[PBEsol at r²SCAN's lattice] monoclinic zirconium dioxide (P21/c), nearest-neighbor N_O–N_O pair, charge +3, at a 3-fold site of O, C1 symmetry, local vibrational mode: the only one, mainly a stretch of N-N (remark: its lab check passed, but had no case like this): harmonic wavenumber = 1848 cm^-1
[transition-state theory with Eckart tunneling on CCSD(T)//ωB97X-D3(BJ)] gas-phase reaction H2O + cyclo[NHSiH2NHSiH2] → NH2SiH2NHSiH2OH, second reactant: a molecular model of a silazane ring of two Si; surface modeled: silicon nitride (remark: not checked against measurements; a structure keeps a stray imaginary mode): log10(k_∞/cm³ molecule⁻¹ s⁻¹) at 100 °C = -22.0, log10(k_∞/cm³ molecule⁻¹ s⁻¹) at 200 °C = -20.2, log10(k_∞/cm³ molecule⁻¹ s⁻¹) at 300 °C = -19.1, log10(k_∞/cm³ molecule⁻¹ s⁻¹) at 400 °C = -18.2
[ωB97M-V//ωB97X-D3(BJ)] gaseous Cu(CO)⁻, in loosely held pieces, anion of: carbonylcopper (remark: a ground state's spin is unsure): 2S+1 (ground state) = 1
[RPBE] N dangling-bond defect (Ga2Al back-bonded) in the near-interface region of the Al2O3/Al0.25Ga0.75N(0001) stack, 1.1 Å into the Al0.25Ga0.75N from interface 2, the N face, (000-1), of Al0.25Ga0.75N against Al2O3, total charge 0, reaction: N-H + H′2 → N-H′ + HH′ (remark: one path at one site in one model; not checked against measurements): initial state (IS) energy with the noninteracting neutral passivated defect and H2 gas molecule as the reference = 1.92 eV, TS energy vs. isolated neutral passivated site + H2(g) = 4.34 eV, final-state energy relative to the isolated neutral passivated site and gas-phase H2 = 1.92 eV
[HSE06 hybrid DFT] in-layer Fe interstitial defect in free-standing ML 1T-SnS2 (remark: a further charge may be stable): equilibrium charge state at midgap = 1 e, highest accessible stable charge state q = 1 e, most negative stable charge state = 0.00 e
[r²SCAN+rVV10//rev-vdW-DF2] reaction Hhfac* → hfac* + H* on Cu(111), Hhfac: hexafluoroacetylacetone (enol), hfac: hexafluoroacetylacetonate (remark: the same calculation in rev-vdW-DF2 missed its lab check): E_a from the adsorbed reactant = 0.63 eV, TS energy vs. gas-phase reactant = -0.04 eV
[ωB97M-V//r²SCAN+rVV10] EtNH2 adsorbed on amorphous HfO2 with 6.7 OH per nm², coverage 0.84 per nm², intact (remark: not checked against measurements; one small patch, and a learned potential made the glass): adsorption energy (negative if bound) = -1.40 eV
[rev-vdW-DF2//r²SCAN+rVV10] dried amorphous SiO2, with strained, exposed Si and 1.4 free OH per nm², reaction MoO2Cl2 → MoO2Cl2* (in which the surface's O-Si bond parts) at a full inhibitor layer of butanethiol (bound by BuSH → C4H9S* + H*; 0.7 per nm²), 1.45 nm² cell (remark: not checked against measurements; one patch of a glass that a learned potential made; the slab has a lower form): adsorbed-product state energy with respect to the isolated reactants = -1.28 eV
[PBEsol (partly with r²SCAN force constants) + T-matrix and Boltzmann transport] β-Ga2O3 (C2/m), Nb on Ga's site, octahedral Ga site, charge +2, no free-carrier scattering, 1e20 defects/cm³ (remark: the same calculation in r2SCAN missed its lab check on dopants that give free carriers; the defect's scattering is probably a little low): mean phonon-defect scattering rate τ⁻¹ at 1.5 THz from the force-constant perturbation V_K alone = 4.4 ns⁻¹, mean phonon-defect scattering rate τ⁻¹ at 2 THz from the force-constant perturbation V_K alone = 25 ns⁻¹, mean phonon-defect scattering rate τ⁻¹ at 3 THz from the force-constant perturbation V_K alone = 120 ns⁻¹, mean phonon-defect scattering rate τ⁻¹ at 4 THz from the force-constant perturbation V_K alone = 86 ns⁻¹, mean phonon-defect scattering rate τ⁻¹ at 6 THz from the force-constant perturbation V_K alone = 79 ns⁻¹
[B3LYP-D4/C-PCM] first transition state in the aqueous cleavage of the Si-N bond of Si(OH)2-NH in the ring Si(OH)2NH(SiH2NH)2 (a cluster model of silicon nitride) by HF with H3O⁺, 3 further explicit waters, etchant at 1 mol/L, its parts already together, associative path; at this point: Si-F forms: silicon–nitrogen separation along the bond to the leaving group = 1.869 Å, unsigned wavenumber of the imaginary mode = 167 cm^-1, incipient Si–F bond length = 2.406 Å, angle between the incoming and leaving groups at the reaction center = 174 deg
[transition-state theory on rev-vdW-DF2//r²SCAN+rVV10] clean, fully strained Si0.75Ge0.25(001)-2×1, lattice-matched in plane to Si (strain −1.0%), reaction GeH4(g) → GeH3* + H* (dissociative adsorption; GeH3 goes to the Ge atom and H to the Si atom) at the two atoms of one dimer (bare Si and bare Ge), 2.36 nm² surface cell (remark: r2SCAN+rVV10 missed its lab check on barriers; one random arrangement of the alloy; other bonds change too): base-10 logarithm of the rate constant (s⁻¹) at 800 °C, with the adsorbed state as the initial state = 10.9, base-10 logarithm of the rate constant (s⁻¹) at 1000 °C, with the adsorbed state as the initial state = 11.2
[CCSD(T)//ωB97X-D3(BJ)] gas-phase negative ion formation via e⁻ + InO(OH) → In(OH) + O⁻ (remark: not checked against measurements): thermodynamic threshold energy at 0 K = 0.99 eV